First-principles data

At the r²SCAN+rVV10 level, the reaction PCl3(g) → PCl2* + Cl* (dissociative adsorption) at the two atoms of one dimer (bare Si and bare Si) on otherwise H-covered Si(001)-2×1 (2.36 nm² cell) (remark: its k-points omit Γ, so the gap may be too wide) shows a highest occupied level of the slab relative to the vacuum level before the reaction of -5.15 eV and a lowest unoccupied energy level of the starting slab with respect to vacuum of -3.98 eV.
According to transition-state theory with Eckart tunneling on PBE0-D3(BJ)//ωB97X-D3(BJ), the homogeneous gas reaction in which IrCl3 and SiH(CH3)3 swap ligands to yield IrHCl2 and SiCl(CH3)3 (remark: not checked against measurements; in ωB97M-V at 300 °C it's limited by collisions, so only an upper bound; overstated, as the saddle lies below the reactants; strong spin-orbit coupling is left out) has a base-10 logarithm of the limiting high-pressure rate constant k∞ in cm³ molecule⁻¹ s⁻¹ at 100 °C of -9.5, a base-10 logarithm of the limiting high-pressure rate constant k∞ in cm³ molecule⁻¹ s⁻¹ at 200 °C of -9.5, a base-10 logarithm of the limiting high-pressure rate constant k∞ in cm³ molecule⁻¹ s⁻¹ at 300 °C of -9.5 and a base-10 logarithm of the limiting high-pressure rate constant k∞ in cm³ molecule⁻¹ s⁻¹ at 400 °C of -9.4.
According to PBEsol on HSE06 geometries, zirconium-site yttrium next to zirconium-site niobium in m-ZrO2 (charge -1, spin 1/2, about C1 symmetry, nucleus: Y with 7 O at 2.18 to 2.37 Å, part of the defect, 3.33 Å from the atom with the most spin) has a site spin magnetisation (Voronoi-cell integration) of 0.001 electrons.
At the harmonic transition-state theory on RPBE//rev-vdW-DF2 level, SiBr3I(ads) → SiBr2I(ads) + Br(ads) on tetragonal MoSi2(110) (Mo/Si termination) (remark: the barrier may be too low, as DFT didn't follow the whole path) shows a 200 °C forward rate constant, log10(k/s⁻¹) of 9.2, a 300 °C forward rate constant, log10(k/s⁻¹) of 9.8, a 400 °C forward rate constant, log10(k/s⁻¹) of 10.2, a log10 of the backward rate constant in site⁻¹ s⁻¹ at 300 °C and unit coverages of 3.2 and a log10 of the reaction probability per gas-surface collision at 300 °C of 0.0.
According to LAK on r²SCAN geometries, an O atom (bonded to 3 In and 1 Ga at 1.94 to 2.38 Å) in amorphous In-Ga oxide (In:Ga = 1:1) (defect-free, quenched sample 6) (remark: such values missed their lab check; a learned potential made the glass) has a C_Q (e²qQ/h) of ¹⁷O of -1.86 MHz.
According to r²SCAN on PBEsol geometries, amorphous Ru60Al15C25 (a-Ru60Al15C25) (rapidly cooled from the liquid state) (remark: some light atoms bonded to each other; not fully relaxed; a learned potential made the glass) has a N(EF) of 0.65 states/(eV atom).
At the r²SCAN+rVV10 level, a parallel bilayer of H-WTe2 on ZrS2 with its upper layer shifted 5/6 of the cell's long diagonal from AbC CaC stacking (sites lettered from the bottom, anions in capitals, strained to a common lattice, AbC AbA is at 1/3) (remark: not checked against measurements; rough, as the gap is nearly or fully closed) shows an energy relative to AbC AbA stacking of 52.28 meV per unit cell, an interlayer gap Δz between the interfacial atomic planes of 3.601 Å and a potential step (top vacuum minus bottom vacuum) of 461.9 mV.
According to HSE06, a Hf atom (bonded to 5 O at 1.96 to 2.18 Å; 0.7 Å into the amorphous SiO2 from the SiO2/HfO2 interface nearest the channel's upper face) in a stack of HfO2/SiO2 on Si(001) (remark: one small model of the interface) has a ground-state Hf partial charge from intrinsic atomic orbitals of 1.69 e.